Computed values

When Pd at the Mo(001)/TiN(001) coincidence interface (preferred site, area per solute 0.79 nm², surface cell ratio 8:9, relative rotation 45°, residual TiN strain -0.7% / -0.7%) is calculated with r2SCAN meta-GGA (remark: an idealized interface, with no sites tried inside the TiN), the shortest Pd-Ti distance from the solute is 2.52 Å, the shortest Pd-Mo distance from the solute is 2.69 Å, the shortest Pd-N distance from the solute is 3.35 Å, the Bader charge of the Pd solute is -1.09 e, the Hirshfeld magnetic moment of the Pd solute is 0.00 μB and the Voronoi volume of the Pd solute is 15.8 Å³.

We ran ωB97M-V//ωB97X-D3(BJ) on the gas-phase dissociative ionization e⁻ + Te(iPr)Cl → Te(iPr)⁺ + Cl + 2 e⁻ (remark: not checked against measurements) and found that its thermochemical threshold energy at 0 K is 10.78 eV.

We ran LAK on r2SCAN geometries on an In atom (bonded to 5 O; 3.99 Å from the defect) at an O vacancy (charge +2; the missing O was bonded to 2 Ga and 1 Zn; nearest metals Zn at 2.3 Å, Ga at 2.5 Å, Ga at 2.7 Å, In at 3.3 Å and Ga at 3.8 Å) in low-density amorphous InGaZnO<sub>4</sub> (5.24 g/cm³) (remark: such values missed their lab check, which had only other elements; a learned potential made the glass; includes a lasting rearrangement of the glass; the sign means little, as η is near 1) and found that its quadrupole coupling C_Q of ¹¹⁵In is -261 MHz.

We ran ωB97M-V//ωB97X-D3(BJ) on the gas-phase dissociation ZnEt2(SMe2)⁺ → ZnEt(SMe2)⁺ + C2H5 (remark: not checked against measurements) and found that its dissociation energy at 0 K is 0.61 eV.

When the reaction O-H* + AlEt3 → O-AlEt2* + C2H6 (first ligand exchange) on hydroxyl-covered α-Al<sub>2</sub>O<sub>3</sub>(0001) surface bearing 15.3 bridging OH groups nm⁻² (A = 1.37 nm² per surface cell) is calculated with r2SCAN+rVV10, the length of the new Al-O bond in the product is 1.77 Å.

When the gas-phase dissociative electron attachment e⁻ + Ge(OEt)4 → Ge(OEt)3⁻ + OEt is calculated with B2GP-PLYP-D3(BJ)//ωB97X-D3(BJ) (remark: not checked against measurements; a structure keeps a stray imaginary mode), the thermochemical threshold energy at 0 K is 1.42 eV.

We ran r2SCAN molecular dynamics on the recoil ejection of TiF from the surface of initially bare TiN(100), then modified (added F: 5.6 per nm²) (kick along the outward normal to the group TiF as a whole, which has 5 Ti-N bonds to the surface and whose Ti lies 1.79 Å below the highest atom, 0.71 nm² cell at 0 K, one trajectory after a recoil of 8.993 eV) and found that its gain in potential energy (at 10.15 fs) is 0.71 eV, its gain in potential energy (at 21.66 fs) is 2.44 eV, its gain in potential energy (at 34.67 fs) is 4.60 eV, its gain in potential energy (at 50.7 fs) is 5.60 eV, its gain in potential energy (at 70.35 fs) is 6.84 eV and its gain in potential energy (at 95.61 fs) is 6.89 eV.

We ran HSE06 hybrid DFT on Mn migration by the interstitial mechanism in beta-Si3N4 in P63/m (path: the lowest for long-range travel along one line, charge 0) (remark: the supercell may bias an open shell's anisotropy; not checked against measurements) and found that its lowest principal value of the saddle's elastic dipole less the ground state's orientation average (positive if it expands the crystal) is -1.9 eV, its middle principal value of the saddle's elastic dipole less the ground state's orientation average (positive if it expands the crystal) is 0.3 eV and its highest principal value of the saddle's elastic dipole less the ground state's orientation average (positive if it expands the crystal) is 5.9 eV.

We ran r2SCAN ΔSCF on r2SCAN+rVV10 geometries on a Ge atom (in ClGe; bonded to Cl, and to 3 Ru of the surface) of reacted GeCl4 (split into ClGe (on Ru) and 3 × Cl (on Ru)) on bare (0001)-oriented ruthenium surface (surface concentration Γ = 0.99 nm⁻²) (remark: not checked against measurements; a 3p hole stands in for the 3d one; other products may be lower) and found that its core-level Ge 3d5/2 binding-energy shift (relative to Ge bonded to 4 Cl in gaseous GeCl4, after adding the adsorbate-free surface's work function) is -5.49 eV, its initial-state part of the Ge 3d5/2 shift (relative to Ge bonded to 4 Cl in gaseous GeCl4, after adding the adsorbate-free surface's work function) is -2.21 eV and its final-state (screening) part of the Ge 3d5/2 shift (relative to Ge bonded to 4 Cl in gaseous GeCl4, after adding the adsorbate-free surface's work function) is -3.28 eV.

We ran RPBE on r2SCAN geometries on Si<sub>Ta</sub> in hexagonal TaN (tantalum mononitride) in P-6m2, no. 187 (Δμ<sub>i</sub> ≤ 0 and vacancy E<sub>f</sub> ≥ 0 as the only bounds on the rich limits, no limits from other compounds) (remark: not checked against measurements) and found that its solution energy (Ta-rich, Si from bulk Si) is 3.72 eV and its solution energy (N-rich, Si from bulk Si) is 1.83 eV.

When nitrogen incorporated in place of oxygen in an amorphous oxide of In, Ga and Zn in the atomic ratio 4:2:3 (O site, d(In–O) = 2.07, 2.10, 2.17 Å in the defect-free cell) is calculated with DD-PBE0 (remark: a learned potential made the glass; not checked against measurements, and a related check on crystals missed; one site in one model), the reaction energy of filling the O vacancy (negative if favourable) (from ½N2, charge 0 when empty and -1 when filled, Fermi level at the conduction band minimum) is 1.19 eV and the reaction energy of filling the O vacancy (negative if favourable) (from ½N2, charge +2 when empty and -1 when filled, Fermi level at the conduction band minimum) is 0.65 eV.

When the etch step (*Si)2SiF2 + F2(g) → (*Si)SiF3 + *SiF (F2 breaking the Si-Si back bond; once the site has reacted with 1 F2) on Si(111) with one F on each top Si atom (surface area of 1.15 nm² per cell) is calculated with RPBE//r2SCAN+rVV10 (remark: not checked against measurements; an adsorbed atom ends beneath the surface; an adsorbed atom starts beneath the surface), the reaction energy (from the separated reactants to the product, at the best site found) is -6.45 eV.

When a free-standing (111) film of 4 cation layers cut from polar orthorhombic (Pca21) HfO2 (polar axis c, bare) is calculated with r2SCAN+rVV10 (remark: this method missed its lab check), the change from the bulk in the spacing between cation layers 1 and 2 (counted from the polarization's positive face) is 0.2 %, the change from the bulk in the spacing between cation layers 2 and 3 (counted from the polarization's positive face) is 0.6 % and the change from the bulk in the spacing between cation layers 3 and 4 (counted from the polarization's positive face) is 0.1 %.

When the (41-51) twin boundary of WC-structured MoP is calculated with r2SCAN meta-GGA (remark: not checked against measurements), the work of separation is 2.98 J/m².

When the reaction CoCp(CO)2* → Co(CO)2* + (Cp)* on Si-terminated CoSi2(111) is calculated with r2SCAN+rVV10//rev-vdW-DF2 (remark: this method puts whole depositions too far uphill), the reaction energy (each species adsorbed separately) is -1.05 eV.

We ran PBEsol on r2SCAN geometries on Cu interstitial in a-Zr<sub>41</sub>Si<sub>11</sub>N<sub>48</sub> (initially placed in the largest voids and relaxed, averaged over sites) (remark: not checked against measurements; a learned potential made the glass) and found that its solution energy (against bulk Cu) is 0.44 eV.